DFT results

When FeCoPd₄Ni₅ (Cm, #8) is calculated with HSE06 (remark: doubtful: the cells may be in different spin or electronic states, so their differences needn't come from the stated change), the magnetic moment is 1.05 Bohr magnetons per atom. When an YFe₆Si₆(101̄1) slab (P6/mmm, #191) (11.1 Å thick film) is calculated with PBEsol, the magnetic moment is 0.60 Bohr magnetons per atom. When MnRuRh₂Ga₂ (Cm, #8) is calculated with PBEsol, the magnetic moment is 0.59 Bohr magnetons per atom. When the (110) surface of Sc3CoCu2 (P4/mmm) (8.9 Å film) is calculated with HSE06, the magnetic moment is 0.01 Bohr magnetons per atom. When the (100) surface of SrMnSi (P4/nmm) (5.9 Å film) is calculated with r2SCAN, the magnetic moment is 0.80 Bohr magnetons per atom. When a (110) film of Fe4IrAl5 (about 8 Å thick, with Ga for the outermost Al) is calculated with HSE06, the magnetic moment is 0.97 Bohr magnetons per atom. When a thin (010)-oriented layer of Ag₂Cu₂TeO₆ (≈9-Å-thick layer, indices in the ordered crystal's lattice basis) is calculated with BEEF-vdW (remark: not the ground state), the magnetic moment is 0.18 Bohr magnetons per atom. When MnRuP₄ (P2/m, #10) is calculated with r2SCAN, the magnetic moment is 0.17 Bohr magnetons per atom. We ran r2SCAN on InFe₃Ir₄O₁₄ (R3̄m, #166) (remark: not the ground state; doubtful) and found that its magnetic moment is 0.50 Bohr magnetons per atom. We ran PBEsol on cobalt titanate (R3̄, #148) and found that its magnetic moment is 0.60 Bohr magnetons per atom. When Co2PdNi2 (I4/mmm) is calculated with HISS, the magnetic moment is 1.21 Bohr magnetons per atom. We ran PBEsol on CrRh₆Pd (P4/mmm, #123) (remark: doubtful) and found that its magnetic moment is 0.06 Bohr magnetons per atom.